Computed values

formula	system	method	remark	result
gas-phase ligand exchange Cu(Me-amd) + SiH2Cl2 → CuCl + SiH2ClN(C(CH3)(NCH3))(CH3)	Me-amd: N,N'-dimethylacetamidinate	ωB97X-D3(BJ)	-	first reactant's reacting Cu–N bond length 2.03 Å; Mayer bond order of the reacting Cu-N bond in the first reactant 0.94; Hirshfeld partial charge on the Cu atom of the first reactant 0.38 e; length of the reacting Si–Cl bond in the second reactant 2.04 Å; Si–Cl Mayer bond order in the second reactant (reacting bond) 1.18; q_Hirshfeld(Si) in reactant 2 0.35 e
a shorted capacitor of polar (Pca21) ZrO2 (111) between Mo(111) electrodes	6 cation planes thick, bcc Mo strained to fit the film, abrupt single-domain model, polarization counted from cubic fluorite	r²SCAN+rVV10	not checked against measurements	mean cation–anion relative polar displacement along the plane normal in the bulk 0.17 Å
wurtzite Al0.75Sc0.25N containing 8.33 at.% yttrium relative to total cations	(0001) film at +2% biaxial strain, one quasi-random Al32Sc12Y4N48 cell, uniform polarization reversal through the layered hexagonal structure	r²SCAN+rVV10	not checked against measurements	ΔEsw (switching barrier) 159.5 meV per formula unit; total energy change on polarization reversal with the dopant configuration frozen 13.6 meV per formula unit
Nb(CH3)3Cl2* → Nb(CH2)(CH3)2Cl2* + H* on the Si-terminated NbSi2(10-12) surface	-	r²SCAN+rVV10//rev-vdW-DF2	the same calculation in rev-vdW-DF2 missed its lab check; the barrier may be too low, as DFT didn't follow the whole path	forward activation barrier from the adsorbed reactant 0.53 eV; ETS − E(gas-phase reactant) -1.15 eV